Relaxed structures from a DFT study of Ni on Au's site at the 1/2⟨110⟩ 60° dislocation in Au (Fm-3m)

They can include metastable forms and reference structures, such as a clean host or a free molecule. Learned potentials proposed many of the starting structures, and made any amorphous part.

The defect in the dipole's cell (Au629Ni), relaxed in PBEsol with the first 426 atoms held:
630
Lattice="43.9403 0 -0.7218 1.2405 28.2963 0.7132 0 0 8.6613" pbc="T T T"
Au 30.898 0.944 -0.379
Au 36.045 0.956 -0.277
Au 27.482 3.318 -0.309
Au 32.586 3.256 -0.284
Au 22.343 3.484 -0.265
Au 42.462 10.467 -0.264
Au 44.093 12.923 -0.321
Au 37.706 3.279 -0.156
Au 29.203 5.614 -0.243
Au 34.266 5.583 -0.192
Au 24.117 5.735 -0.234
Au 30.933 7.942 -0.177
Au 25.957 8.037 -0.189
Au 40.888 8.031 -0.162
Au 37.557 10.347 -0.157
Au 39.202 12.779 -0.186
Au 40.848 15.215 -0.201
Au 42.473 17.647 -0.219
Au 41.219 1.049 -0.068
Au 39.33 5.637 -0.109
Au 35.922 7.942 -0.146
Au 32.637 10.303 -0.128
Au 27.719 10.375 -0.126
Au 29.42 12.727 -0.066
Au 34.316 12.698 -0.105
Au 35.974 15.122 -0.09
Au 37.597 17.567 -0.061
Au 42.842 3.41 -0.025
Au 31.095 15.093 -0.016
Au 32.749 17.485 0.031
Au 39.181 20.022 -0.03
Au 34.386 19.933 0.081
Au 32.21 22.332 0.143
Au 37.485 22.38 0.122
Au 33.931 24.628 0.185
Au 3.418 10.666 0.269
Au 39.146 24.696 0.317
Au 30.442 26.945 0.264
Au 35.608 26.94 0.29
Au 1.867 8.208 0.388
Au 1.799 15.387 0.369
Au 40.818 26.998 0.543
Au 42.774 22.468 0.58
Au 0.494 5.775 0.713
Au 44.384 24.811 0.692
Au 2.457 1.239 0.805
Au 4.097 3.591 0.917
Au 33.466 0.942 1.093
Au 28.332 0.979 1.065
Au 7.662 1.351 1.085
Au 30.035 3.273 1.136
Au 35.143 3.259 1.212
Au 24.919 3.391 1.15
Au 19.751 3.582 1.217
Au 31.735 5.588 1.218
Au 26.666 5.664 1.198
Au 21.545 5.822 1.233
Au 5.761 5.899 1.224
Au 43.357 8.107 1.224
Au 40.011 10.398 1.245
Au 41.647 12.837 1.196
Au 43.294 15.285 1.17
Au 38.634 0.983 1.28
Au 9.334 3.659 1.262
Au 14.542 3.7 1.284
Au 36.798 5.597 1.295
Au 16.305 5.97 1.303
Au 33.429 7.931 1.283
Au 28.44 7.978 1.257
Au 38.409 7.977 1.301
Au 23.492 8.119 1.263
Au 18.646 8.322 1.307
Au 30.175 10.324 1.317
Au 35.1 10.313 1.308
Au 36.76 12.731 1.304
Au 38.409 15.168 1.304
Au 40.026 17.601 1.315
Au 41.597 20.023 1.274
Au 43.805 1.14 1.448
Au 40.27 3.332 1.357
Au 41.872 5.698 1.374
Au 11.007 5.981 1.366
Au 9.122 8.33 1.445
Au 13.89 8.419 1.369
Au 31.869 12.694 1.362
Au 33.537 15.089 1.395
Au 35.174 17.517 1.433
Au 10.721 10.801 1.496
Au 36.775 19.988 1.486
Au 4.005 22.616 1.545
Au 2.067 27.171 1.468
Au 5.866 10.718 1.619
Au 7.485 13.149 1.627
Au 9.132 15.587 1.625
Au 32.012 19.907 1.557
Au 7.477 20.34 1.625
Au 34.857 22.341 1.558
Au 31.326 24.63 1.641
Au 5.604 24.982 1.56
Au 7.237 27.334 1.633
Au 4.296 8.295 1.67
Au 4.246 15.476 1.737
Au 5.88 17.917 1.686
Au 2.531 20.204 1.712
Au 40.108 22.419 1.679
Au 36.535 24.66 1.654
Au 33.023 26.926 1.703
Au 0.971 10.565 1.813
Au 2.598 13.026 1.765
Au 0.98 17.745 1.847
Au 38.207 26.967 1.826
Au 41.772 24.726 1.986
Au 43.414 27.073 2.108
Au 1.488 3.501 2.22
Au 3.093 5.848 2.314
Au 5.052 1.319 2.366
Au 30.898 0.944 2.508
Au 36.045 0.956 2.61
Au 10.262 1.38 2.627
Au 27.482 3.318 2.578
Au 32.586 3.256 2.603
Au 22.343 3.484 2.622
Au 6.723 3.623 2.591
Au 29.203 5.614 2.644
Au 42.462 10.467 2.623
Au 44.093 12.923 2.566
Au 44.024 20.101 2.555
Au 37.706 3.279 2.731
Au 11.938 3.695 2.737
Au 17.148 3.66 2.698
Au 34.266 5.583 2.695
Au 24.117 5.735 2.653
Au 18.942 5.908 2.709
Au 30.933 7.942 2.711
Au 35.922 7.942 2.741
Au 25.957 8.037 2.698
Au 40.888 8.031 2.725
Au 21.054 8.219 2.725
Au 37.557 10.347 2.73
Au 39.202 12.779 2.701
Au 40.848 15.215 2.687
Au 42.473 17.647 2.668
Au 41.219 1.049 2.819
Au 39.33 5.637 2.779
Au 8.383 5.939 2.796
Au 13.651 5.997 2.784
Au 11.514 8.386 2.846
Au 16.263 8.397 2.781
Au 32.637 10.303 2.759
Au 27.719 10.375 2.761
Au 29.42 12.727 2.821
Au 34.316 12.698 2.782
Au 35.974 15.122 2.797
Au 37.597 17.567 2.826
Au 42.842 3.41 2.863
Au 13.146 10.839 2.897
Au 31.095 15.093 2.871
Au 32.749 17.485 2.918
Au 39.181 20.022 2.857
Au 1.439 22.538 2.922
Au 3.031 24.902 2.941
Au 6.713 8.3 2.967
Au 8.297 10.752 2.992
Au 9.92 13.196 3.019
Au 34.386 19.933 2.969
Au 32.21 22.332 3.03
Au 37.485 22.38 3.009
Au 6.548 22.679 3.028
Au 4.653 27.264 2.984
Au 5.044 13.1 3.134
Au 6.69 15.538 3.118
Au 8.333 17.971 3.086
Au 4.998 20.283 3.091
Au 33.931 24.628 3.072
Au 8.168 25.039 3.072
Au 3.418 10.666 3.156
Au 3.428 17.845 3.199
Au 39.146 24.696 3.204
Au 30.442 26.945 3.151
Au 35.608 26.94 3.177
Au 9.827 27.364 3.191
Au 1.867 8.208 3.275
Au 1.799 15.387 3.256
Au 40.818 26.998 3.43
Au 42.774 22.468 3.467
Au 0.494 5.775 3.6
Au 44.384 24.811 3.579
Au 2.457 1.239 3.692
Au 4.097 3.591 3.804
Au 33.466 0.942 3.98
Au 28.332 0.979 3.952
Au 7.662 1.351 3.972
Au 30.035 3.273 4.023
Au 24.919 3.391 4.037
Au 35.143 3.259 4.099
Au 19.751 3.582 4.104
Au 9.334 3.659 4.149
Au 31.735 5.588 4.105
Au 26.666 5.664 4.085
Au 21.545 5.822 4.12
Au 5.761 5.899 4.111
Au 28.44 7.978 4.144
Au 43.357 8.107 4.111
Au 40.011 10.398 4.132
Au 41.647 12.837 4.083
Au 43.294 15.285 4.057
Au 38.634 0.983 4.167
Au 40.27 3.332 4.244
Au 14.542 3.7 4.171
Au 36.798 5.597 4.182
Au 16.305 5.97 4.191
Au 33.429 7.931 4.17
Au 38.409 7.977 4.188
Au 23.492 8.119 4.15
Au 18.646 8.322 4.194
Au 30.175 10.324 4.204
Au 35.1 10.313 4.195
Au 31.869 12.694 4.249
Au 36.76 12.731 4.191
Au 38.409 15.168 4.191
Au 40.026 17.601 4.202
Au 41.597 20.023 4.161
Au 43.805 1.14 4.335
Au 41.872 5.698 4.261
Au 11.007 5.981 4.253
Au 9.122 8.33 4.332
Au 13.89 8.419 4.257
Au 33.537 15.089 4.282
Au 35.174 17.517 4.32
Au 10.721 10.801 4.383
Au 32.012 19.907 4.444
Au 36.775 19.988 4.373
Au 34.857 22.341 4.445
Au 4.005 22.616 4.433
Au 5.604 24.982 4.447
Au 2.067 27.171 4.355
Au 5.866 10.718 4.506
Au 7.485 13.149 4.514
Au 9.132 15.587 4.512
Au 7.477 20.34 4.512
Au 31.326 24.63 4.528
Au 36.535 24.66 4.541
Au 7.237 27.334 4.52
Au 4.296 8.295 4.557
Au 4.246 15.476 4.624
Au 5.88 17.917 4.573
Au 2.531 20.204 4.599
Au 40.108 22.419 4.566
Au 33.023 26.926 4.59
Au 0.971 10.565 4.7
Au 2.598 13.026 4.652
Au 0.98 17.745 4.734
Au 38.207 26.968 4.713
Au 41.772 24.726 4.873
Au 43.414 27.073 4.996
Au 1.488 3.501 5.107
Au 3.093 5.848 5.201
Au 5.052 1.319 5.253
Au 30.898 0.944 5.395
Au 44.024 20.101 5.442
Au 36.045 0.956 5.497
Au 10.262 1.38 5.514
Au 27.482 3.318 5.465
Au 32.586 3.256 5.49
Au 22.343 3.484 5.51
Au 6.723 3.623 5.478
Au 29.203 5.614 5.531
Au 24.117 5.735 5.54
Au 42.462 10.467 5.51
Au 44.093 12.923 5.453
Au 37.706 3.279 5.618
Au 11.938 3.695 5.624
Au 17.148 3.66 5.586
Au 34.266 5.583 5.582
Au 18.942 5.908 5.596
Au 30.933 7.942 5.598
Au 35.922 7.942 5.628
Au 25.957 8.037 5.586
Au 40.888 8.031 5.612
Au 21.054 8.219 5.612
Au 32.637 10.303 5.647
Au 37.557 10.347 5.617
Au 27.719 10.375 5.648
Au 39.202 12.779 5.588
Au 40.848 15.215 5.574
Au 42.473 17.647 5.555
Au 41.219 1.049 5.706
Au 39.33 5.637 5.666
Au 8.383 5.94 5.683
Au 13.651 5.997 5.671
Au 11.514 8.386 5.733
Au 16.263 8.397 5.668
Au 29.42 12.727 5.709
Au 34.316 12.698 5.669
Au 35.974 15.122 5.685
Au 37.597 17.567 5.713
Au 39.181 20.022 5.744
Au 42.842 3.41 5.75
Au 13.145 10.839 5.784
Au 31.095 15.093 5.758
Au 32.749 17.485 5.805
Au 1.439 22.538 5.809
Au 3.031 24.902 5.828
Au 6.713 8.3 5.855
Au 8.297 10.752 5.879
Au 9.92 13.196 5.906
Au 34.386 19.933 5.856
Au 32.21 22.332 5.917
Au 37.485 22.38 5.896
Au 6.548 22.679 5.916
Au 4.653 27.264 5.871
Au 3.418 10.666 6.043
Au 5.044 13.1 6.021
Au 6.69 15.538 6.005
Au 8.333 17.971 5.973
Au 4.998 20.283 5.978
Au 33.931 24.628 5.959
Au 8.168 25.039 5.959
Au 30.442 26.945 6.038
Au 1.799 15.387 6.143
Au 3.428 17.845 6.086
Au 39.146 24.696 6.091
Au 35.608 26.94 6.064
Au 9.827 27.364 6.078
Au 1.867 8.208 6.162
Au 40.818 26.998 6.317
Au 42.774 22.468 6.354
Au 0.494 5.775 6.487
Au 44.384 24.811 6.466
Au 2.457 1.239 6.579
Au 4.097 3.591 6.692
Au 28.332 0.979 6.839
Au 33.466 0.942 6.867
Au 7.662 1.351 6.859
Au 30.035 3.273 6.91
Au 24.919 3.391 6.925
Au 43.294 15.285 6.944
Au 35.143 3.259 6.987
Au 19.751 3.582 6.991
Au 9.334 3.659 7.037
Au 31.735 5.588 6.992
Au 26.666 5.664 6.973
Au 21.545 5.822 7.007
Au 5.761 5.899 6.998
Au 28.44 7.978 7.031
Au 23.492 8.119 7.038
Au 43.357 8.107 6.999
Au 40.011 10.398 7.019
Au 41.647 12.837 6.971
Au 41.597 20.023 7.048
Au 38.634 0.983 7.053
Au 40.27 3.332 7.131
Au 14.542 3.7 7.058
Au 36.798 5.597 7.069
Au 41.872 5.698 7.149
Au 11.007 5.981 7.14
Au 16.305 5.97 7.078
Au 33.429 7.931 7.057
Au 38.409 7.977 7.075
Au 18.646 8.322 7.081
Au 13.89 8.419 7.144
Au 30.175 10.324 7.091
Au 35.1 10.313 7.083
Au 31.869 12.694 7.136
Au 36.76 12.731 7.079
Au 38.409 15.168 7.079
Au 40.026 17.601 7.09
Au 43.805 1.14 7.223
Au 9.122 8.33 7.219
Au 33.537 15.089 7.17
Au 35.174 17.517 7.208
Au 2.067 27.171 7.242
Au 10.721 10.801 7.27
Au 32.012 19.907 7.332
Au 36.775 19.988 7.26
Au 34.857 22.341 7.333
Au 4.005 22.616 7.32
Au 5.604 24.982 7.334
Au 4.296 8.295 7.444
Au 5.866 10.718 7.393
Au 7.485 13.149 7.402
Au 9.132 15.587 7.399
Au 7.477 20.34 7.399
Au 31.326 24.63 7.415
Au 36.535 24.66 7.429
Au 7.237 27.334 7.407
Au 2.598 13.026 7.539
Au 4.246 15.476 7.511
Au 5.88 17.917 7.461
Au 2.531 20.204 7.486
Au 40.108 22.419 7.454
Au 33.023 26.926 7.478
Au 0.971 10.565 7.586
Au 0.98 17.745 7.621
Au 38.207 26.967 7.601
Au 41.772 24.726 7.76
Au 43.414 27.073 7.883
Au 1.488 3.502 7.994
Au 5.052 1.319 8.14
Au 3.093 5.848 8.088
Au 44.024 20.101 8.33
Au 10.262 1.38 8.401
Au 6.723 3.623 8.365
Au 11.938 3.695 8.511
Au 17.148 3.66 8.472
Au 18.942 5.908 8.483
Au 21.054 8.219 8.499
Au 8.383 5.939 8.569
Au 13.651 5.997 8.558
Au 11.514 8.386 8.62
Au 16.263 8.397 8.555
Au 6.713 8.3 8.741
Au 13.146 10.839 8.671
Au 1.439 22.538 8.695
Au 3.031 24.902 8.715
Au 8.297 10.752 8.766
Au 9.92 13.196 8.793
Au 6.548 22.679 8.802
Au 8.168 25.039 8.846
Au 4.653 27.264 8.757
Au 5.044 13.1 8.908
Au 6.69 15.538 8.892
Au 8.333 17.971 8.86
Au 4.998 20.283 8.865
Au 3.428 17.845 8.973
Au 9.827 27.364 8.965
Au 25.76 1.046 -0.358
Au 20.596 1.244 -0.286
Au 24.537 12.895 -0.035
Au 26.213 15.231 0.035
Au 21.347 15.474 0.076
Au 27.894 17.573 0.1
Au 23.053 17.787 0.147
Au 29.631 19.94 0.147
Au 24.813 20.123 0.202
Ni 19.93 20.299 0.223
Au 26.915 22.431 0.219
Au 28.717 24.677 0.23
Au 21.72 22.57 0.268
Au 23.512 24.847 0.304
Au 25.266 27.093 0.327
Au 20.109 27.285 0.396
Au 23.181 1.142 1.118
Au 18.013 1.331 1.193
Au 12.851 1.398 1.217
Au 25.274 10.454 1.324
Au 20.419 10.674 1.358
Au 15.574 10.834 1.417
Au 26.975 12.797 1.392
Au 22.105 13.015 1.427
Au 12.357 13.236 1.533
Au 17.242 13.206 1.471
Au 28.651 15.143 1.456
Au 23.78 15.343 1.503
Au 18.918 15.571 1.532
Au 30.32 17.504 1.512
Au 14.025 15.639 1.564
Au 25.471 17.678 1.572
Au 10.793 18.011 1.618
Au 15.727 18.017 1.604
Au 20.603 17.958 1.574
Au 27.236 20.021 1.621
Au 22.336 20.222 1.634
Au 12.467 20.395 1.638
Au 17.509 20.357 1.628
Au 29.553 22.364 1.626
Au 9.083 22.722 1.625
Au 24.309 22.514 1.69
Au 19.236 22.617 1.688
Au 14.152 22.737 1.701
Au 26.111 24.757 1.71
Au 10.734 25.063 1.704
Au 27.855 27.004 1.733
Au 20.95 24.937 1.771
Au 15.849 25.052 1.784
Au 22.684 27.197 1.808
Au 12.41 27.38 1.825
Au 17.546 27.346 1.858
Au 25.761 1.047 2.529
Au 20.597 1.245 2.601
Au 15.432 1.384 2.659
Au 22.841 10.559 2.78
Au 17.998 10.774 2.828
Au 24.537 12.895 2.852
Au 19.677 13.126 2.89
Au 14.799 13.24 2.943
Au 26.213 15.231 2.924
Au 21.346 15.478 2.958
Au 11.576 15.626 3.033
Au 16.471 15.61 2.99
Au 27.892 17.573 2.988
Au 23.035 17.803 3.029
Au 29.63 19.939 3.033
Au 13.259 18.027 3.051
Au 18.17 17.962 3.053
Au 24.812 20.124 3.084
Au 19.928 20.295 3.07
Au 9.967 20.379 3.068
Au 14.979 20.389 3.088
Au 26.917 22.431 3.105
Au 11.618 22.74 3.111
Au 28.718 24.677 3.117
Au 21.764 22.604 3.159
Au 16.697 22.706 3.154
Au 23.528 24.859 3.19
Au 18.405 24.997 3.224
Au 13.295 25.067 3.202
Au 25.271 27.097 3.213
Au 20.109 27.287 3.282
Au 14.982 27.379 3.299
Au 23.182 1.143 4.005
Au 18.012 1.33 4.08
Au 12.851 1.398 4.104
Au 25.273 10.455 4.211
Au 20.419 10.673 4.244
Au 15.573 10.831 4.304
Au 26.975 12.796 4.28
Au 22.105 13.016 4.313
Au 28.652 15.143 4.343
Au 12.357 13.235 4.421
Au 17.24 13.198 4.359
Au 23.776 15.349 4.387
Au 18.916 15.548 4.423
Au 30.32 17.504 4.399
Au 14.023 15.636 4.452
Au 25.463 17.681 4.457
Au 20.61 17.903 4.491
Au 10.793 18.011 4.505
Au 15.715 18.011 4.494
Au 27.235 20.021 4.508
Au 12.468 20.396 4.524
Au 17.464 20.353 4.546
Au 29.555 22.364 4.513
Au 9.083 22.722 4.511
Au 22.377 20.224 4.551
Au 24.327 22.517 4.58
Au 14.158 22.735 4.586
Au 19.225 22.655 4.606
Au 26.118 24.761 4.598
Au 10.734 25.063 4.591
Au 27.859 27.006 4.621
Au 20.954 24.947 4.659
Au 15.854 25.047 4.67
Au 22.686 27.2 4.696
Au 17.547 27.344 4.745
Au 12.41 27.381 4.711
Au 25.761 1.048 5.416
Au 20.596 1.244 5.489
Au 15.433 1.384 5.547
Au 22.841 10.558 5.667
Au 17.998 10.772 5.716
Au 24.537 12.898 5.738
Au 19.677 13.12 5.78
Au 14.799 13.239 5.83
Au 26.212 15.233 5.809
Au 21.347 15.47 5.855
Au 11.576 15.627 5.921
Au 16.471 15.61 5.88
Au 27.892 17.574 5.873
Au 23.037 17.8 5.927
Au 13.258 18.028 5.94
Au 18.171 17.963 5.935
Au 29.631 19.94 5.921
Au 24.812 20.125 5.984
Au 19.929 20.302 6.037
Au 9.967 20.379 5.955
Au 14.975 20.39 5.986
Au 26.919 22.432 5.994
Au 21.764 22.604 6.04
Au 11.619 22.74 5.997
Au 28.718 24.677 6.005
Au 16.696 22.706 6.052
Au 23.528 24.859 6.078
Au 18.406 24.991 6.123
Au 13.295 25.067 6.087
Au 25.271 27.097 6.101
Au 20.108 27.283 6.171
Au 14.981 27.381 6.185
Au 23.181 1.141 6.893
Au 18.013 1.33 6.967
Au 12.85 1.398 6.991
Au 25.274 10.455 7.097
Au 20.419 10.672 7.132
Au 15.573 10.833 7.191
Au 26.975 12.797 7.166
Au 22.106 13.013 7.201
Au 17.241 13.203 7.248
Au 28.651 15.144 7.229
Au 12.357 13.236 7.308
Au 23.779 15.344 7.274
Au 14.026 15.64 7.34
Au 18.918 15.564 7.313
Au 30.32 17.504 7.285
Au 25.471 17.678 7.342
Au 20.605 17.943 7.403
Au 10.793 18.011 7.392
Au 15.727 18.018 7.383
Au 27.237 20.021 7.395
Au 12.467 20.396 7.411
Au 29.553 22.364 7.4
Au 9.083 22.723 7.398
Au 22.335 20.224 7.471
Au 17.502 20.357 7.46
Au 24.31 22.516 7.471
Au 19.237 22.605 7.526
Au 14.152 22.738 7.472
Au 26.112 24.758 7.487
Au 20.948 24.933 7.548
Au 10.734 25.063 7.478
Au 27.856 27.004 7.508
Au 15.848 25.053 7.554
Au 22.683 27.195 7.583
Au 17.546 27.345 7.631
Au 12.41 27.38 7.598
Au 15.432 1.383 8.434
Au 22.842 10.558 8.554
Au 17.999 10.774 8.603
Au 19.677 13.126 8.666
Au 14.8 13.243 8.718
Au 11.577 15.627 8.807
Au 16.478 15.624 8.766
Au 13.259 18.028 8.826
Au 18.197 18.009 8.826
Au 9.967 20.379 8.843
Au 14.975 20.391 8.869
Au 11.617 22.74 8.885
Au 16.678 22.72 8.934
Au 18.403 24.997 9.002
Au 13.294 25.067 8.976
Au 14.98 27.38 9.073

The defect in the perfect supercell (Au242Ni), relaxed in PBEsol with the first 39 atoms held:
243
Lattice="22.5026 0 1.4436 12.5015 21.2157 1.4436 0 0 8.6613" pbc="T T T"
Au 7.501 7.072 1.444
Au 9.168 9.429 1.444
Au 8.334 4.715 2.887
Au 10.001 7.072 2.887
Au 6.667 9.429 2.887
Au 11.668 9.429 2.887
Au 26.67 9.429 2.887
Au 18.336 11.787 2.887
Au 23.336 11.787 2.887
Au 20.002 14.144 2.887
Au 21.669 16.501 2.887
Au 7.501 7.072 4.331
Au 9.168 9.429 4.331
Au 20.836 11.787 4.331
Au 22.503 14.144 4.331
Au 8.334 4.715 5.774
Au 10.001 7.072 5.774
Au 6.667 9.429 5.774
Au 11.668 9.429 5.774
Au 26.67 9.429 5.774
Au 18.336 11.787 5.774
Au 23.336 11.787 5.774
Au 20.002 14.144 5.774
Au 21.669 16.501 5.774
Au 7.501 7.072 7.218
Au 9.168 9.429 7.218
Au 20.836 11.787 7.218
Au 22.503 14.144 7.218
Au 8.334 4.715 8.661
Au 10.001 7.072 8.661
Au 6.667 9.429 8.661
Au 11.668 9.429 8.661
Au 26.67 9.429 8.661
Au 18.336 11.787 8.661
Au 23.336 11.787 8.661
Au 20.002 14.144 8.661
Au 21.669 16.501 8.661
Au 20.836 11.787 10.105
Au 22.503 14.144 10.105
Au 2.477 0.001 1.438
Au 7.498 0 1.443
Au 12.512 0.001 1.443
Au 17.56 -0.002 1.414
Au 19.19 2.3 1.414
Au 4.16 2.354 1.441
Au 9.167 2.357 1.443
Au 14.174 2.354 1.444
Au 5.832 4.712 1.443
Au 10.836 4.713 1.443
Au 15.84 4.709 1.444
Au 12.503 7.07 1.443
Au 17.505 7.061 1.443
Au 14.169 9.429 1.443
Au 10.835 11.791 1.443
Au 15.835 11.787 1.443
Au 12.498 14.155 1.443
Au 14.163 16.507 1.445
Au 20.002 -0.001 2.841
Au 4.989 0 2.886
Au 10.004 0.001 2.886
Au 15.026 0 2.881
Au 16.687 2.344 2.879
Au 1.666 2.355 2.886
Au 6.663 2.355 2.887
Au 11.673 2.355 2.887
Au 21.671 2.358 2.89
Au 3.333 4.713 2.886
Au 13.339 4.711 2.887
Au 18.344 4.691 2.881
Au 23.335 4.713 2.885
Au 5 7.07 2.887
Au 15.005 7.068 2.887
Au 20.002 7.063 2.885
Au 25.002 7.071 2.886
Au 16.67 9.425 2.887
Au 21.668 9.427 2.886
Au 8.336 11.789 2.886
Au 13.334 11.791 2.887
Au 28.338 11.789 2.886
Au 14.998 14.148 2.887
Au 25.005 14.147 2.887
Au 10.002 14.153 2.885
Au 30.007 14.151 2.885
Au 11.66 16.525 2.881
Au 16.664 16.505 2.888
Au 26.675 16.507 2.886
Au 31.672 16.521 2.883
Au 13.316 18.873 2.88
Au 18.331 18.861 2.888
Au 23.34 18.861 2.887
Au 28.353 18.868 2.882
Au 33.316 18.913 2.858
Au 2.476 0.001 4.334
Au 7.498 0 4.33
Au 12.513 0 4.33
Au 22.483 0.004 4.329
Au 19.18 2.339 4.329
Au 4.159 2.353 4.332
Au 9.168 2.357 4.33
Au 14.182 2.351 4.329
Au 5.832 4.712 4.331
Au 10.836 4.713 4.33
Au 15.845 4.703 4.329
Au 20.834 4.712 4.33
Au 12.503 7.07 4.33
Au 17.506 7.06 4.33
Au 22.502 7.071 4.331
Au 14.169 9.429 4.33
Au 19.169 9.425 4.33
Au 24.169 9.43 4.331
Au 10.835 11.791 4.33
Au 15.834 11.787 4.33
Au 25.837 11.788 4.33
Au 17.5 14.146 4.33
Au 27.505 14.146 4.33
Au 12.498 14.156 4.33
Au 14.158 16.513 4.33
Au 19.167 16.503 4.33
Au 24.171 16.504 4.33
Au 29.171 16.503 4.329
Au 15.821 18.865 4.33
Au 20.836 18.86 4.33
Au 25.844 18.863 4.329
Au 30.835 18.857 4.333
Au 4.99 -0.001 5.774
Au 10.004 0.001 5.774
Au 15.026 0 5.778
Au 20.003 0.001 5.817
Au 1.65 2.349 5.777
Au 16.688 2.343 5.778
Au 6.664 2.355 5.774
Au 11.672 2.355 5.772
Au 21.671 2.359 5.769
Au 3.328 4.709 5.775
Au 13.339 4.711 5.772
Au 18.344 4.691 5.777
Au 23.336 4.713 5.775
Au 4.999 7.069 5.775
Au 15.005 7.068 5.772
Au 20.002 7.063 5.775
Au 25.002 7.07 5.775
Au 16.67 9.425 5.774
Au 21.668 9.427 5.775
Au 8.336 11.789 5.775
Au 13.334 11.791 5.773
Au 28.338 11.787 5.774
Au 14.998 14.148 5.773
Au 25.003 14.146 5.774
Au 30.005 14.145 5.774
Au 10.002 14.153 5.775
Au 11.66 16.525 5.778
Au 16.664 16.505 5.772
Au 26.67 16.503 5.774
Au 31.672 16.504 5.773
Au 13.316 18.872 5.779
Au 18.331 18.861 5.773
Au 23.34 18.861 5.774
Au 28.338 18.861 5.773
Au 33.326 18.877 5.773
Au 30.023 21.212 5.772
Au 2.478 -0.002 7.217
Au 7.498 0 7.217
Au 12.512 0.001 7.217
Au 17.561 0 7.244
Au 22.445 0.002 7.244
Au 19.191 2.302 7.244
Au 4.158 2.353 7.217
Au 9.167 2.357 7.217
Au 14.174 2.354 7.214
Au 5.831 4.711 7.217
Au 10.837 4.713 7.217
Au 15.84 4.709 7.214
Au 20.834 4.695 7.22
Au 12.504 7.07 7.217
Au 17.506 7.061 7.217
Au 22.5 7.065 7.219
Au 14.169 9.429 7.217
Au 19.169 9.425 7.218
Au 24.169 9.428 7.218
Au 10.835 11.791 7.218
Au 15.835 11.786 7.217
Au 25.837 11.787 7.218
Au 17.5 14.146 7.217
Au 27.505 14.146 7.218
Au 12.498 14.155 7.217
Au 14.163 16.507 7.215
Au 19.167 16.503 7.217
Au 24.171 16.504 7.218
Au 29.171 16.503 7.218
Au 15.829 18.862 7.215
Au 20.836 18.86 7.217
Au 25.844 18.863 7.219
Au 30.835 18.858 7.212
Au 4.99 0 8.661
Au 10.004 0.001 8.661
Au 15.024 0.002 8.659
Ni 20.002 -0.001 8.66
Au 1.65 2.348 8.657
Au 21.633 2.305 8.66
Au 6.664 2.355 8.661
Au 11.671 2.356 8.66
Au 16.669 2.357 8.66
Au 3.328 4.709 8.66
Au 13.338 4.712 8.66
Au 18.341 4.692 8.66
Au 23.324 4.698 8.661
Au 4.999 7.069 8.661
Au 15.004 7.069 8.66
Au 20.002 7.061 8.661
Au 24.999 7.067 8.661
Au 16.67 9.425 8.661
Au 21.668 9.425 8.661
Au 8.336 11.79 8.661
Au 13.334 11.791 8.661
Au 28.339 11.789 8.662
Au 14.999 14.147 8.661
Au 25.005 14.147 8.662
Au 10.002 14.155 8.661
Au 30.007 14.152 8.662
Au 11.662 16.524 8.66
Au 16.665 16.504 8.661
Au 26.675 16.507 8.662
Au 31.673 16.521 8.664
Au 13.335 18.859 8.66
Au 18.332 18.86 8.661
Au 23.339 18.861 8.661
Au 28.353 18.868 8.664
Au 33.316 18.915 8.687
Au 22.444 0.001 10.075
Au 20.833 4.694 10.101
Au 22.5 7.065 10.103
Au 19.169 9.425 10.104
Au 24.168 9.427 10.104
Au 25.837 11.788 10.105
Au 17.5 14.146 10.105
Au 27.507 14.15 10.105
Au 19.167 16.503 10.105
Au 24.172 16.505 10.105
Au 29.182 16.519 10.104
Au 15.829 18.862 10.106
Au 20.836 18.86 10.105
Au 25.845 18.864 10.104
Au 30.873 18.911 10.103
